First-principles data

| Compound | Space group | System | Functional | Result |
|---|---|---|---|---|
| K3BrI2 | P-3m1 | (10-10) surface, 17.2 Å film | PET-OMat-S (machine-learned potential) | surface energy 0.2 J/m² |
| Sn2STe | Cm | (0 1 0) surface, 4.3 Å film | DFT (r2SCAN) | electron affinity 3.6 eV |
| Bi2Ca4O | I4/mmm | (1 0 0) surface, 9.4 Å film | DFT (r2SCAN) | electron affinity 2.7 eV |
| Ga5InTe6 | Cm | 2D slab, 2 layers | PBE+D3(BJ) | cleavage energy 0.3 J/m² |
| Ti2GeNi3 | C2 | - | BLYP | computed band gap 0.0 eV |
| SiGe3O8 | P-4m2 | - | SevenNet-0 (machine-learned potential) | formation energy -1.9 eV per atom |
| Al2CTe | R3m | (11-20) surface, 9.0 Å film | DFT (PBEsol) | ionization energy 4.5 eV |
| Cd2ZnTe3 | Imm2 | - | DFT (PBEsol) | formation energy -0.4 eV per atom |